First-principles data

- Nb$_2$Pt intermetallic (I4/mcm): GGA-PBEsol (remark: without LO-TO splitting) top zone-centre optical mode 268 cm-1
- SnGe2 (P-3m1), -1% biaxial strain in the (0001) plane: HSE atomic volume 26.4 Å³/atom
- Au$_5$Sn$_2$ intermetallic (P4/mmm): GGA-PBEsol density of states within about 0.2 eV of the Fermi energy 0.285 states/eV per atom, isotropic shear modulus μ (Hill approximation) 18.57 GPa, Young's modulus E in the Hill approximation 52.79 GPa, elastic stiffness coefficient c$_{11}$ 125.3 GPa, elastic stiffness coefficient c$_{12}$ 106.4 GPa, elastic stiffness coefficient c$_{13}$ 102.9 GPa
- ZnTa$_2$O$_6$ (zinc tantalum oxide) (C2/m), using the CdTa$_2$O$_6$ cell parameters: RS-DDH calculated band gap E$_g$ 6.12 eV; vs measured: unstrained ZnTa2O6 (Pbcn): band gap = 4.36 eV